(110)-oriented Al2Cs2P2S surface [No. 12], 11.2 Å film by DFT (LDA) (remark: doubtful: it includes the strain energy of another functional's geometry) -> surface formation energy 0.47 J/m^2
Sc2In2GaN5 [C2/m], (110) surface, 12.1 Å film by HISS (remark: doubtful: it includes the strain energy of another functional's geometry) -> surface formation energy 2.25 J/m^2
TiRu2Si [Fm-3m], (110) surface, 10.5 Å film by r2SCAN+SOC -> surface formation energy 2.70 J/m^2
(001)-oriented PtPu2 surface [No. 62], 13.8 Å film by DFT-PBEsol -> surface formation energy 1.21 J/m^2
(100)-oriented S2SiTe3Y6 surface [No. 12], 10.0 Å film by PET-OMat-S (machine-learned potential) -> surface formation energy 0.93 J/m^2
(10-10)-oriented Au2InLa3Mg3 surface [No. 189], 13.1 Å film by r2SCAN+SOC (remark: doubtful: it includes the strain energy of another functional's geometry) -> surface formation energy 1.04 J/m^2
(11-20)-oriented As3BGa4Sb2 surface [No. 160], 6.0 Å film by DFT-PBEsol -> surface formation energy 0.68 J/m^2
(100)-oriented β-AgGaO2 surface, 10.9 Å film by DFT-PBEsol -> surface formation energy 0.85 J/m^2
(110)-oriented NTa surface [No. 109], 13.3 Å film by HISS+SOC (remark: doubtful: it includes the strain energy of another functional's geometry) -> surface formation energy 3.50 J/m^2
La3AgO6 [P2/m], (110) surface, 12.7 Å film by r2SCAN+D3(BJ)-ATM (remark: doubtful: it includes the strain energy of another functional's geometry) -> surface formation energy 0.89 J/m^2
LaPdGe2 [Cmcm], (001) surface, 4.4 Å film by DFT-r2SCAN -> surface formation energy 1.07 J/m^2
ScNi2Sb [P63/mmc], (10-10) surface, 10.9 Å film by DFT-HSE06 (remark: doubtful: it includes the strain energy of another functional's geometry) -> surface formation energy 1.81 J/m^2
CrRuIrGa [F-43m], (110) surface, 8.4 Å film by BEEF-vdW (remark: not the ground state; doubtful: it includes the strain energy of another functional's geometry) -> surface formation energy 2.18 J/m^2
(001)-oriented BaBr2H4O2 surface [No. 15], 11.4 Å film by r2SCAN+D3(BJ)-ATM -> surface formation energy 0.29 J/m^2
(100)-oriented AuPd4Sn surface [No. 12], 8.4 Å film by DFT-r2SCAN -> surface formation energy 1.48 J/m^2
Tl2MnCl2Br4 [I4/mmm], (101) surface, 22.8 Å film by DFT-PBEsol -> surface formation energy 0.06 J/m^2
(100)-oriented Bi2MgSr2 surface [No. 36], 7.3 Å film by DFT-HSE06 -> surface formation energy 0.72 J/m^2
(100)-oriented ClMnO3Sr2 surface [No. 129], 3.9 Å film by r2SCAN+rVV10 (remark: doubtful: it includes the strain energy of another functional's geometry) -> surface formation energy 0.94 J/m^2
(001)-oriented Ba2P surface [No. 227], 13.1 Å film by PET-OMAD-S (machine-learned potential) -> surface formation energy 0.23 J/m^2
(110)-oriented Te4VZr2 surface [No. 12], 11.2 Å film by BEEF-vdW (remark: doubtful: it includes the strain energy of another functional's geometry) -> surface formation energy 0.66 J/m^2
(001)-oriented ordered CaSe0.8Te0.2 surface [No. 87], 9.0 Å film by DFT-HSE06 -> surface formation energy 0.36 J/m^2
NaNiO2 [Pmmn], (010) surface, 11.3 Å film by optB88-vdW (remark: doubtful: it includes the strain energy of another functional's geometry) -> surface formation energy 0.43 J/m^2
(10-10)-oriented CSc2 surface [No. 164], 14.2 Å film by DFT-HSE06 (remark: doubtful: it includes the strain energy of another functional's geometry) -> surface formation energy 1.62 J/m^2
(11-20)-oriented Ba4CuPdZn2 surface [No. 187], 6.7 Å film by PET-OMat-S (machine-learned potential) -> surface formation energy 0.36 J/m^2
(11-20)-oriented ordered Hg0.5Zn0.5O surface [No. 166], 4.8 Å film by r2SCAN+D4 -> surface formation energy 0.69 J/m^2
(110)-oriented K2Li2SnTe4 surface [No. 42], 13.0 Å film by MACE-MPA-0+D3(BJ) (machine-learned potential) -> surface formation energy 0.33 J/m^2
(010)-oriented AgGaSr2 surface [No. 38], 9.1 Å film by MS0 (remark: doubtful: it includes the strain energy of another functional's geometry) -> surface formation energy 0.61 J/m^2
(11-20)-oriented LuNaSe2 surface [No. 166], 10.0 Å film by TM (remark: doubtful: it includes the strain energy of another functional's geometry) -> surface formation energy 0.89 J/m^2
(001)-oriented As2Zn surface [No. 96], 14.5 Å film by HSEsol (remark: doubtful: it includes the strain energy of another functional's geometry) -> surface formation energy 0.45 J/m^2
hexagonal Gd2O2S [P-3m1], (10-11) surface, 11.8 Å film by HISS (remark: doubtful: it includes the strain energy of another functional's geometry) -> surface formation energy 1.80 J/m^2
CdHg2Se2Te [Cmc21], (100) surface, 19.8 Å film by r2SCAN+D3(BJ)-ATM (remark: doubtful: it includes the strain energy of another functional's geometry) -> surface formation energy 0.24 J/m^2
Ti5NiGa4 [P4/mmm], (110) surface, 7.8 Å film by MACE-MPA-0 (machine-learned potential) -> surface formation energy 1.56 J/m^2